First-principles data

LaIrZn (P-6m2); HSEsol; C44 28.15 GPa
Zr2GaC (R-3m); WC; ΔEf -0.81 eV per atom
Rb2NaAuO (P4/mmm); HSE06 hybrid DFT; mass density 4.599 g cm⁻³; mean nearest-neighbour distance 2.768 Å; lattice parameter along the a axis 5.731 Å; c 4.473 Å; average nearest-neighbor distance at the 2-coordinate Rb site 2.865 Å
HfSn2S4Se2 (P-3m1); HSE06+D3(BJ); computed energy gap 1.49 eV
Sr2AuCoSi2 (P-4m2); DFT (PBEsol) (remark: not the ground state); C13 21.93 GPa; C33 19.61 GPa; C44 31.13 GPa; maximum local spin moment 0.937 Bohr magnetons; ν_VRH 0.165; isotropic aggregate VP 3.145 km/s
CsRbTe (F-43m); DFT (PBEsol) (remark: without LO-TO splitting); top zone-centre optical mode 78 cm-1
PbSiC3 (R-3m); r2SCAN+rVV10; mass density 5.846 g cm⁻³; mean nearest-neighbour distance 1.724 Å; lattice parameter along the a axis 3.149 Å; c 53.85 Å; average nearest-neighbor distance at the 4-coordinate Pb site 2.529 Å
Cu3ZnGa2 (P4/mmm); MACE-MPA-0 (machine-learned potential); C11 85.00 GPa; C12 102.9 GPa; C13 92.71 GPa; C33 132.8 GPa; C44 42.61 GPa
Mg2Zn3O5 (I4/mmm), +3% biaxial strain in the (001) plane, other dimensions held; r2SCAN meta-GGA; computed energy gap 1.99 eV [experimental value: Zn0.6Mg0.4O (alloy, wurtzite, P63mc): optical gap = 4.35 eV (film, 298 K, approximate, excitonic absorption edge, barrier layers, optical transmittance)]
HfPd2P2 (P-3m1); HSE06 hybrid DFT; lowest Γ-point phonon frequency excluding acoustic modes (imaginary reported as negative) 106.0 cm-1
CuSnO3 (Pmma); HSE06+D3(BJ); ΔEf -1.10 eV per atom
SrAl2Te4 (P4/nbm), -3% biaxial strain in the (110) plane; PET-OMAD-S (machine-learned potential); volume 30.6 A^3/atom
GaSb2BP4 (Pm); SCAN0; computed energy gap 2.25 eV
Ba2HfSe4 (I4/mmm); DFT (PBEsol) (remark: doubtful); electron effective mass 0.19 m_0
K4AuICl2 (P2/m); DFT (PBEsol); bulk modulus B 15 GPa
Zn2SbTe (P-6m2); LDA (VWN) (remark: doubtful); ⟨vF⟩ 7.716 10⁵ m/s
Li2H6PtO6 (P-3); SCAN+rVV10; ΔEf -1.33 eV per atom
Ag2CdGeS2Se2 (Fmm2); LAK (remark: doubtful); hole conductivity effective mass (directional harmonic mean) 0.382 m_0
Ga4AlN4As (Imm2); DFT-LDA; density of states N(E) averaged over approximately EF ± 0.2 eV 0.094 states/eV per atom
Mg2TaN3 (C2/m); optB88-vdW; electron effective mass 0.43 m_0
TiCr3 (Immm); HSE06 hybrid DFT; density of states N(E) averaged over approximately EF ± 0.2 eV 0.466 states/eV per atom; ⟨vF⟩ 4.879 10⁵ m/s
Nb3Pd (Pm-3n); r2SCAN meta-GGA; bulk modulus B 197 GPa
KLiTl2O2 (Cm); MACE-MPA-0 (machine-learned potential); VRH shear modulus G 10.71 GPa; E_VRH 27.69 GPa; ν_VRH 0.292; isotropic aggregate VP 2.443 km/s; transverse sound velocity vt of the polycrystalline aggregate 1.324 km/s; Debye temperature from elastic wave velocities 156.9 K
ZnSc2SnN4 (I-4); DFT-LDA; electron effective mass 0.55 m_0
Lu2O2Se (P-3m1); r2SCAN meta-GGA; ε(0) 13.6
Ru3Al2Sn (P-3m1); DFT (PBEsol); C33 369.0 GPa; C44 102.6 GPa; ν_VRH 0.288; isotropic aggregate VP 6.207 km/s; transverse sound velocity vt of the polycrystalline aggregate 3.387 km/s; Debye temperature from elastic wave velocities 464.3 K
HfZr2 (P6/mmm); DFT (PBEsol); lowest Γ-point phonon frequency excluding acoustic modes (imaginary reported as negative) 90.33 cm-1
TiPdCu2 (Pmmn); DFT (PBEsol); volume 13.2 A^3/atom
Os2B3 (P6_3/mmc); DFT (PBEsol); ΔEf -0.27 eV per atom
VWP2 (Pmc2_1); DFT (PBEsol) (remark: without LO-TO splitting); top zone-centre optical mode 433 cm-1
Sc3AlN4 (R-3m); r2SCAN meta-GGA; volume 10.7 A^3/atom
L21 ScCu2Ga; r2SCAN meta-GGA; electron-phonon coupling strength λ 0.358; electronic mean free path at room temperature 8.047 nm